Calculations on GdCrO4 zircon with r2SCAN+U yield a shear modulus μ of 46 GPa and an E-modulus of 124 GPa.
Calculations on orthorhombic BiCuSe2 (Pnma) with r2SCAN+rVV10 yield a shear modulus μ of 21 GPa and an E-modulus of 55 GPa.
Calculations on ZrVN (P4/nmm) with PBE yield a shear modulus μ of 132 GPa and an E-modulus of 329 GPa.
With r2SCAN+rVV10, we obtain for Ba2AuAs (Fm-3m) a shear modulus μ of 24.2 GPa and an E-modulus of 60.8 GPa.
Calculations on orthorhombic LaLuO3 with r2SCAN yield a shear modulus μ of 75 GPa and an E-modulus of 193 GPa.
Calculations on TlAgSe (P-62m) with r2SCAN+rVV10 yield a shear modulus μ of 15 GPa and an E-modulus of 42 GPa.
Calculations on rhombohedral NaTlO2 (R-3m) with r2SCAN+rVV10 yield a shear modulus μ of 46 GPa and an E-modulus of 119 GPa.
Calculations on ErB2C2 (P4/mbm) with PBE yield a shear modulus μ of 126.2 GPa and an E-modulus of 308 GPa.
With PBE, we obtain for Ta4Fe5Si3 (Amm2) (no spin) a shear modulus μ of 110 GPa and an E-modulus of 287 GPa.
Calculations on cubic TaNi2 (Fd-3m) with r2SCAN yield a shear modulus μ of 122.7 GPa and an E-modulus of 315 GPa.
With r2SCAN, we obtain for cubic Eu3SiO (Pm-3m) a shear modulus μ of 41.7 GPa and an E-modulus of 102 GPa.
Calculations on HP-LaPdSn with r2SCAN yield a shear modulus μ of 41 GPa and an E-modulus of 106 GPa.
With PBE, we obtain for hexagonal TbPdZn (P-62m) a shear modulus μ of 27.5 GPa and an E-modulus of 75 GPa.
With r2SCAN, we obtain for hexagonal NaScO2 (P6_3/mmc) a shear modulus μ of 60 GPa and an E-modulus of 154 GPa.
With r2SCAN, we obtain for trigonal CaYbZn2In2 (P-3m1) a shear modulus μ of 36.4 GPa and an E-modulus of 87 GPa.
With r2SCAN, we obtain for tetragonal CrNbN (P4/nmm) (nonmagnetic calculation) a shear modulus μ of 175 GPa and an E-modulus of 440 GPa.